According to r²SCAN, B(i) in beta-trisilicon tetranitride (P63/m) (q = +1) has a nearest-neighbor B–N distance of 1.45 Å, a spring constant for stretching between boron and the closest nitrogen atom of 20.1 eV/Å², an interatomic distance r(B–N) to the 2nd through 3rd closest N atoms of 1.55 Å, a k_stretch(B–N) for the 2nd–3rd closest N atoms to B of 8.3 eV/Å², a nearest-neighbor B–Si distance of 2.32 Å and a spring constant for stretching between boron and the closest silicon atom of 6.3 eV/Å².
At the r²SCAN level, B(i) in gallium mononitride (GaN) (q = +3) shows a B–N interatomic distance (3 closest N neighbours) of 1.50 Å, a radial force constant k_r between B and each of its 3 nearest N neighbours of 13.4 eV/Å², a B–Ga interatomic distance (3 closest Ga neighbours) of 2.26 Å and a radial force constant k_r between B and each of its 3 nearest Ga neighbours of 7.2 eV/Å².